DFT results

At the r2SCAN level, TiCsF4 (No. 127) shows a mass per unit volume of 4.15 g/cm3, an energy relative to competing phases of 6 meV/atom and a cohesive energy of 5.00 eV atom⁻¹. According to r2SCAN+rVV10, MgY2H8 (No. 139) has an E_f of -0.55 eV atom⁻¹. According to RPBE, Nd3Li5C2 (No. 123) (compare: mixture) (remark: 4f levels left out) has a RPBE equilibrium volume of 24.02 Å³/atom and a RPBE formation energy of -0.039 eV atom⁻¹. At the r2SCAN level, MnV (No. 65) shows an E_f of -0.12 eV atom⁻¹. According to r2SCAN, PbAg2KTe4 (No. 107) has a volume of 30.2 Å³/atom. According to r2SCAN, L1₀-ordered AuAg has a G of 27 GPa and a Young's modulus of elasticity of 75 GPa. At the r2SCAN0 level, Sr2Cs3Cl7 (No. 139) shows a theoretical bandgap of 7.33 eV. At the HSEsol level, YKSiS4 (No. 4) shows a volume of 24.2 Å³/atom. At the PBE with spin-orbit coupling in second variation level, MnPTe3 (No. 148) shows a magnetocrystalline anisotropy constant K (PBE) of -2.94 MJ/m³, a PBE magnetic anisotropy energy (MAE) per magnetic atom of -2.656 meV and a μ_orb(PBE) of the highest-moment atom of 0.046 μB. At the r2SCAN+rVV10 level, AlZn2CuSe4 (No. 82) shows a volume of 21.9 Å³/atom. At the r2SCAN+U level, MnAgO2 (No. 122) shows a maximum local magnetic moment of 3.16 μB, a magnetisation μ0M of 0.00 T and an energy of the lowest non-ferromagnetic order relative to the ferromagnetic state of -8 meV per magnetic atom. At the r2SCAN+U level, Co3Ba3O8 (No. 4) shows a magnetic moment per atom of 0.00 Bohr magnetons per atom. According to HSE06, BeNaN (No. 131) has a theoretical minimum vertical gap between the valence and conduction bands of 2.02 eV. According to r2SCAN+U, CrFeCl2F4 (No. 102) has an E_f of -2.25 eV atom⁻¹. At the r2SCAN level, SnLi4 (No. 166) shows a K0 of 26 GPa. At the HSE06 level, CdBrF (No. 59) shows a theoretical bandgap of 3.21 eV.